Within r2SCAN, Y4Au3Ge (Pmm2) is found to have a R at λ = 450 nm of 45 %, a R at λ = 550 nm of 48 %, a R at λ = 633 nm of 55 % and a R at λ = 650 nm of 55 %.
Within r2SCAN, Zn3CuCa (Cmcm) is found to have a R at λ = 450 nm of 79 %, a R at λ = 550 nm of 84 %, a R at λ = 633 nm of 82 % and a R at λ = 650 nm of 82 %.
Within r2SCAN, In2Cu9Ca (R-3m) is found to have a R at λ = 450 nm of 61 %, a R at λ = 550 nm of 67 %, a R at λ = 633 nm of 71 % and a R at λ = 650 nm of 72 %.
GaCuNiZr (F-43m) was studied in r2SCAN, where its R at λ = 450 nm equals 44 %, its R at λ = 550 nm equals 41 %, its R at λ = 633 nm equals 48 % and its R at λ = 650 nm equals 49 %.
Within r²SCAN+rVV10, Sr4NTe2 (I4/mmm) is found to have a R at λ = 450 nm of 18 %, a R at λ = 550 nm of 13 %, a R at λ = 633 nm of 8 % and a R at λ = 650 nm of 7 %.
GaYGe (I4_1md) was studied in r2SCAN, where its R at λ = 450 nm equals 47 %, its R at λ = 550 nm equals 53 %, its R at λ = 633 nm equals 57 % and its R at λ = 650 nm equals 57 %.
Rh5Zr6Mg (Immm) was studied in r2SCAN, where its R at λ = 450 nm equals 41 %, its R at λ = 550 nm equals 50 %, its R at λ = 633 nm equals 54 % and its R at λ = 650 nm equals 55 %.
MgZr4Co5 (P4/mmm) was studied in r2SCAN, where its R at λ = 450 nm equals 50 %, its R at λ = 550 nm equals 49 %, its R at λ = 633 nm equals 48 % and its R at λ = 650 nm equals 48 %.
InZn4Y5 (P4/mmm) was studied in r2SCAN, where its R at λ = 450 nm equals 52 %, its R at λ = 550 nm equals 52 %, its R at λ = 633 nm equals 52 % and its R at λ = 650 nm equals 53 %.
Within r2SCAN, ScMgS2 (R-3m) is found to have a R at λ = 450 nm of 14 %, a R at λ = 550 nm of 10 %, a R at λ = 633 nm of 16 % and a R at λ = 650 nm of 20 %.
Within r2SCAN, Zn4AgPt3Sr2 (P-4m2) is found to have a R at λ = 450 nm of 51 %, a R at λ = 550 nm of 64 %, a R at λ = 633 nm of 65 % and a R at λ = 650 nm of 64 %.
Zr3Cu4Si4 (Immm) was studied in r2SCAN, where its R at λ = 450 nm equals 53 %, its R at λ = 550 nm equals 52 %, its R at λ = 633 nm equals 49 % and its R at λ = 650 nm equals 48 %.